DFT results

polar orthorhombic ZrO2 (space group 29) with a cation-site Ti fraction of 6.25%, (111) film at +1% biaxial strain, one quasi-random Zr30Ti2O64 cell by r²SCAN+rVV10 => average Bader charge of Ti 2.35 e, average Bader charge of Zr 2.69 e, average Bader charge of O -1.34 e